With RPBE ΔSCF on r²SCAN+rVV10 geometries, we obtain for a surface Mo atom (bonded to H, O and 10 Mo; 1.2 Å below the adsorbate-free surface's top heavy atom) beside reacted EtSH (split into C2H5S (on Mo) and H (on Mo)) on 0.5 ML O(3-fold hollow)/Mo(110)-(2×1) (areal coverage of 0.89 per square nanometer) (remark: its lab check passed, but had no case like this; other products may be lower) a core-level Mo 3d5/2 binding energy (from the Fermi level, calibrated to one measured line) of 228.03 eV and a core-level Mo 3d5/2 binding-energy shift (relative to the substrate's own line) of 0.13 eV. Calculations on amorphous SiO2 with OH (rearranged, 4.1 HCl adsorbed per nm²) (lateral cell area of 1.45 nm²) with r²SCAN+rVV10 (remark: a rebuilt layer, which a real surface needn't reach; one patch of a glass that a learned potential made) yield a highest occupied level of the slab's upper half (relative to vacuum) of -7.99 eV and a lowest unoccupied level of the slab's upper half (relative to vacuum) of -2.11 eV. Calculations on an F atom (in F3S; bonded to S; F-S 1.63 Å; one of 2 alike) of reacted SF4 (split into F3S (on Ru) and F (on Ru)) on adsorbate-free Ru (0001) facet (areal coverage of 0.99 per square nanometer) with RPBE ΔSCF on r²SCAN+rVV10 geometries (remark: not checked against measurements; other products may be lower) yield a core-level F 1s binding-energy shift (relative to F bonded to S in gaseous SF4, the mean over its unlike such atoms, after adding the adsorbate-free surface's work function) of -4.16 eV. With HISS, we obtain for N replacing O, with added H, close to the interface of the a-SiO2/a-InGaZnO4 heterostructure, model no. 2 (a-InGaZnO4 side of interface 1, d = 1.5 Å) (remark: one site in one model; shallow levels aren't counted; the passivant doesn't stay bonded at the defect; a nearby site is lower; a lower state of another sort isn't counted; includes a wider rearrangement of the stack; its depth differs with its charge) a stable charge with the Fermi level at the VBM of amorphous InGaZnO4 of 4 e and a stable charge with the Fermi level at the CBM of amorphous InGaZnO4 of 0.00 e. With rev-vdW-DF2, we obtain for Hf(OMe)4 adsorbed on bare RuO2(110) (coverage 0.85 per nm², intact) (remark: the same calculation in r2SCAN+rVV10 missed its lab check; counts from the monomer, though the vapour can be largely dimers) an adsorption energy (negative if bound) of -3.60 eV. Calculations on a native C interstitial in 4H-silicon carbide (space group P6_3mc, no. 186) (4H polytype, charge +1, spin 1/2, about C1 symmetry, nucleus: C with 4 Si at 1.84 to 1.90 Å, 3.68 Å from the atom with the most spin, mean of 2 alike) with DD-PBE0 on HSE06 geometries yield an isotropic ¹³C hyperfine coupling a of 17.4 MHz, an axial ¹³C hyperfine coupling b (A∥ = a + 2b) of 3.46 MHz and a net spin on the atom (in its Voronoi cell) of 0.033 electrons. Calculations on the aqueous conversion of [Ba(C2O4)(H2O)8] (tricapped trigonal prismatic, singlet, ligand bound by 1 carboxyl O) to [Ba(C2O4)(H2O)6] (dodecahedral, singlet, ligand bound by 2 carboxyl O) (balanced by liquid water; ligand, in any protonation state: oxalate) with r²SCAN-D4/SMD//B3LYP-D4 with no outer waters (remark: not checked against measurements) yield a standard Gibbs energy change at 25 °C of -0.7 kJ/mol. Calculations on a surface O atom (bonded to Si, and to Mo of the adsorbate; level with the adsorbate-free surface's top heavy atom; one of 2 alike) beside the adsorbed product of the step O-H* + O-MoO2Cl* → (O)2MoO2* + HCl (earlier: MoO2Cl2 binds at O-H and loses Cl as HCl) on Si(100)-2×1 surface saturated with H–Si–Si–OH dimers, all oriented the same way within a row (areal coverage of 0.85 per square nanometer) with r²SCAN on r²SCAN+rVV10 geometries (remark: the product may have lower forms) yield a Bader charge of O (ground state) of -1.34 e. Calculations on an O atom (bonded to 1 In, 1 Ga and 2 Zn; 2.34 Å from the defect) at an O vacancy (charge +2; the missing O was bonded to 3 In and 1 Ga; nearest metals Ga at 2.2 Å, In at 2.2 Å, In at 2.3 Å, In at 2.6 Å and Ga at 3.4 Å) in InGaZnO4 in the amorphous state with r2SCAN (remark: not checked against measurements; a learned potential made the glass; without the cell's charged background, about 0.2 eV higher per unit of positive charge; with the core hole its sign may differ) yield an initial-state O 1s binding-energy shift (relative to its element's mean in the defect-free film) of 0.88 eV and an initial-state O 1s binding-energy shift (relative to the same atom without the defect) of 0.52 eV. Calculations on tBuOH adsorbed on amorphous HfO2 with 6.7 OH per nm² (coverage 0.84 per nm², intact) with ωB97M-V//r²SCAN+rVV10 (remark: not checked against measurements; one small patch, and a learned potential made the glass) yield an adsorption energy (negative if bound) of -1.31 eV. With r²SCAN+rVV10 on rescaled rev-vdW-DF2 geometries, we obtain for one Cl-for-Al substitution 5.3 Å deep in Al3Ta(110) with Al termination (remark: the same calculation in rev-vdW-DF2 missed its lab check on pure metals) a substitution energy (Cl taken from gaseous HCl minus ½ H2, Al returned to solid Al) of 4.19 eV. With r²SCAN+rVV10, we obtain for a freestanding (001)-oriented Hf0.5Zr0.5O2 thin film 3 cation layers thick, cut from the ferroelectric orthorhombic Pca2_1 phase (c-axis polarization, alternating hafnium and zirconium planes, uptake of 2 H2O per face, negative face gaining 1 H⁺ from the positive face, both per 26 Å² cell) (remark: not checked against measurements) a polar displacement in the film's middle as a share of the bulk's (along the bulk's direction) of 106 %, a polar displacement of the cations relative to the anions in the film's middle (in-plane magnitude) of 0.036 Å and a polar displacement of the cations relative to the anions in the film's middle (toward the positive face) of 0.306 Å. With r2SCAN, we obtain for an O atom (bonded to 1 In, 1 Ga and 2 Zn; 2.80 Å from the defect) at an O vacancy holding two H (charge +2; as one H on metal and a hydroxyl; the missing O was bonded to 2 In, 1 Ga and 1 Zn; nearest metals Zn at 1.9 Å, In at 2.2 Å, Ga at 2.4 Å, In at 2.6 Å and Zn at 3.2 Å) in amorphous In-Ga-Zn oxide (In:Ga:Zn = 2:1:2) (remark: such values missed their lab check; a learned potential made the glass) a quadrupole coupling C_Q of ¹⁷O of -1.78 MHz and a field-gradient asymmetry η of 0.61. Calculations on the CoSi2/Al0.75Sc0.25N/CoSi2 stack in short circuit ((0001)-oriented wurtzite film, Si-terminated (111) electrodes) (8 cation planes thick, ordered alloy with zigzag chains of the rarer cation, fluorite-type CoSi2 strained to fit the film, abrupt single-domain model, at the interface that the polarization points toward) with r²SCAN+rVV10 (remark: not checked against measurements; an electrode reconstructed) yield an areal density of contacts from the film's Al to the electrode's Co of 2.8 per nm², a shortest length of contacts from the film's Al to the electrode's Co of 2.96 Å, a mean length of contacts from the film's Al to the electrode's Co of 2.96 Å, an areal density of contacts from the film's Sc to the electrode's Co of 8.4 per nm², a shortest length of contacts from the film's Sc to the electrode's Co of 3.21 Å and a mean length of contacts from the film's Sc to the electrode's Co of 3.27 Å. With r²SCAN-D4/SMD//B3LYP-D4 with 12 explicit outer waters, we obtain for the aqueous equilibrium [Pt(H2O)4]²⁺ + NO3⁻ ⇌ [Pt(NO3)(H2O)3]⁺ + H2O (ligand, in any protonation state: nitrate) (remark: the same calculation in ωB97M-V/SMD missed its lab check; the method's mean absolute error on like measurements is 1.9 log units) a log10 of the binding constant at 25 °C of 1.6. Calculations on the gas-phase reaction Fe(chd)(CO)3 → Fe(CO)3 + chd (chd: 1,3-cyclohexadiene) with a collision-limit estimate on CCSD(T)//PBE0-D3(BJ) (remark: not checked against measurements; a large T1 diagnostic) yield a log10 of an upper bound on the high-pressure rate constant in s⁻¹ (200 °C) of -14.1, a log10 of an upper bound on the high-pressure rate constant in s⁻¹ (300 °C) of -7.9 and a log10 of an upper bound on the high-pressure rate constant in s⁻¹ (400 °C) of -3.5.